r²SCAN+D3(BJ)-ATM predicts that an isolated sheet of NbMoSe4 (niobium molybdenum selenide) (Pmma) (4 layers thick) has a workfunction of 5.69 eV.
r2SCAN predicts that a (001)-oriented surface of CoNiAl2 intermetallic (P21) (9.1 Å thick film) has a workfunction of 4.46 eV.
optB86b-vdW predicts that a (11-20)-oriented surface of ScAlAs2 (scandium aluminum arsenide) (R-3m) (5.7 Å thick film) has a workfunction of 4.29 eV.
LDA predicts that a sheet of TaMoS4 (Pmmn) (1 layer) has a workfunction of 6.17 eV.
PBE gives a (10-10)-oriented surface of La3ScIn2 intermetallic (P-3m1) (9.6 Å thick film) a workfunction of 3.24 eV.
PBEsol predicts that the (110) surface of L10 NiZn (P4/mmm) (11.5 Å film) has a workfunction of 4.61 eV.
PBE predicts that a (001)-oriented surface of palladium (Pd) (5.9 Å thick film) has a workfunction of 5.12 eV. Experiment gives Pd (fcc (A1), Fm-3m) a work function of 4.99 eV.
PBE predicts that the (001) surface of CrSi (P213) (4.6 Å film) (remark: doubtful) has a workfunction of 4.61 eV. In experiments on CrSi (P213), the work function is 3.47 eV (298 K).
r²SCAN+D3(BJ) predicts that monoclinic copper(II) fluoride (010) (4.6 Å thick film) has a workfunction of 7.35 eV.
PBE predicts that the (0001) surface of hexagonal WSi2 (P6422) (6.6 Å film) has a workfunction of 4.40 eV. Measurements on WSi2 (I4/mmm) find a work function of 4.7 eV (300 K).
r2SCAN predicts that a sheet of GeGaSbTe4 (R3m) (1 layer) (remark: doubtful) has a workfunction of 5.01 eV.
PBEsol predicts that the (010) surface of MnP-type PdGe (Pnma) (3.6 Å film) has a workfunction of 4.82 eV.
PBEsol predicts that WC-type molybdenum mononitride (11-20) (P-6m2) (5.7 Å thick film) has a workfunction of 4.26 eV. Experimentally, MoN (phase not stated) has a work function of 5.33 eV (capacitor top electrode material).
LDA predicts that a (100)-oriented surface of AgCuAl intermetallic (C2/m) (13.1 Å thick film) has a workfunction of 4.70 eV.
PBEsol predicts that an isolated sheet of TiSnSe4 (titanium tin selenide) has a workfunction of 5.76 eV.
PBE gives a (101) film of BaFe2As2 (about 8 Å thick, with Bi for the outermost As) (remark: doubtful: the cells may be in different spin or electronic states, so their differences needn't come from the stated change) a workfunction of 3.49 eV.
WC gives the (11-20) surface of ZrN (P63/mmc) (11.1 Å film) a workfunction of 3.73 eV. Experimentally, ZrN (Fm-3m) has a work function of 3.9 eV.
r²SCAN+rVV10 gives CoNiGeSi (110) (Pmm2) (8.9 Å thick film) (remark: doubtful: the cells may differ in a second way, such as a distortion that only some of them made, so their differences needn't come from the stated change) a workfunction of 4.90 eV.
r2SCAN predicts that Co2GeSi (001) (P21) (9.0 Å thick film) has a workfunction of 4.59 eV.
r2SCAN predicts that a (010)-oriented surface of PtPd5Si3 (platinum palladium silicide) (Amm2) (11.1 Å thick film) has a workfunction of 4.66 eV.
LDA gives a (11-20)-oriented surface of rhodium germanide (RhGe) (P63mc) (7.4 Å thick film) a workfunction of 4.68 eV.
r²SCAN+rVV10 gives a (010)-oriented surface of Co3NiSi2 (cobalt nickel silicide) (P21/m) (7.3 Å thick film) a workfunction of 5.00 eV.
rev-vdW-DF2 gives an isolated sheet of niobium diselenide (NbSe2) (P63/mmc) (4 layers thick) (remark: doubtful) a workfunction of 5.78 eV.
r2SCAN predicts that a (100)-oriented surface of dimanganese antimonide (Mn2Sb) (P4/nmm) (7.7 Å thick film) (remark: not the ground state; doubtful: the cells may differ in a second way, such as a distortion that only some of them made, so their differences needn't come from the stated change) has a workfunction of 4.32 eV.
r2SCAN predicts that TiGeSi (001) (C2/c) (4.4 Å thick film) has a workfunction of 3.77 eV.
rev-vdW-DF2 predicts that an isolated sheet of MoReS4 (molybdenum rhenium sulfide) (Pmma) (2 layers thick) has a workfunction of 4.43 eV.
PBE+D3(BJ) gives an isolated sheet of HfVSe4 (hafnium vanadium selenide) (P2/m) (1-layer) a workfunction of 5.34 eV.
PBE gives a (10-10)-oriented surface of dimolybdenum nitride (Mo2N) (P63/mmc) (7.5 Å thick film) a workfunction of 4.73 eV. When Mo2N (phase not stated) is measured, the work function is 5.33 eV.
r²SCAN+D3(BJ) gives the (0001) surface of hexagonal diamond Sn (P63/mmc) (15.4 Å film, hydrogen-capped) a workfunction of 4.60 eV.
WC gives a (11-20)-oriented surface of NbVC (niobium vanadium carbide) (P3m1) (7.5 Å thick film) a workfunction of 3.00 eV.
LDA gives a (001)-oriented surface of Ir2Co3 intermetallic (Immm) (12.9 Å thick film) a workfunction of 4.90 eV.
r²SCAN+rVV10 gives an isolated sheet of WReS3Te (P21/m) (3 layers thick) (remark: doubtful) a workfunction of 4.83 eV.